DFT results

At the MACE-MPA-0 (machine-learned potential) level, rhombohedral In8PAs7 (No. 160) shows a stiffness matrix element C44 of 18.45 GPa, a Hill-averaged Poisson ratio of 0.327 and an estimated Vickers hardness (empirical correlation) of 3.228 GPa.
At the MACE-MPA-0 (machine-learned potential) level, tetragonal Y2CuGa (No. 123) shows a stiffness matrix element C44 of 43.65 GPa, a Hill-averaged Poisson ratio of 0.277, a v_L (polycrystal) of 4.568 km/s, an isotropic aggregate V_S of 2.539 km/s and a θ_D from the mean sound velocity of 299.7 K.
According to PET-OMAD-S (machine-learned potential), rhombohedral In4Al2P3Sb2As (No. 146) has a stiffness matrix element C44 of 22.06 GPa, a max. Γ phonon freq. (computed cell) of 355.0 cm-1, a ΔH_mix relative to In4Al2P3As3 (R3) and In4Al2P3Sb3 (R3) of 6.213 meV atom⁻¹, a Hill-averaged Poisson ratio of 0.304, an estimated Vickers hardness (empirical correlation) of 3.797 GPa and a v_L (polycrystal) of 4.316 km/s.
At the PET-MAD-S 1.6 (machine-learned potential) level, rhombohedral Pt2PdGe4 (No. 166) shows a stiffness matrix element C44 of 38.43 GPa, a Hill-averaged Poisson ratio of 0.375, a v_L (polycrystal) of 3.939 km/s, an isotropic aggregate V_S of 1.762 km/s and a θ_D from the mean sound velocity of 227.6 K.
At the MACE-MPA-0 (machine-learned potential) level, Ti2MoCr3 (P4/mmm) shows a stiffness matrix element C44 of 28.51 GPa, a Hill-averaged Poisson ratio of 0.369, a v_L (polycrystal) of 6.037 km/s, an isotropic aggregate V_S of 2.747 km/s and a θ_D from the mean sound velocity of 381.7 K.
According to SevenNet-0 (machine-learned potential), tetragonal Ba2Ca2SbBiS (No. 107) has a stiffness matrix element C44 of 8.59 GPa, a Hill-averaged Poisson ratio of 0.299, a v_L (polycrystal) of 3.195 km/s, an isotropic aggregate V_S of 1.712 km/s and a θ_D from the mean sound velocity of 171.7 K.
At the PET-OMAD-S (machine-learned potential) level, YScPd2Ga2 (P-3m1) shows a stiffness matrix element C44 of 26.03 GPa, a Hill-averaged Poisson ratio of 0.345, a v_L (polycrystal) of 4.392 km/s, an isotropic aggregate V_S of 2.134 km/s and a θ_D from the mean sound velocity of 271.7 K.
At the PET-OMat-S (machine-learned potential) level, In5Ga2As7 (R3m) shows a stiffness matrix element C44 of 24.32 GPa, a Hill-averaged Poisson ratio of 0.274 and an estimated Vickers hardness (empirical correlation) of 4.115 GPa.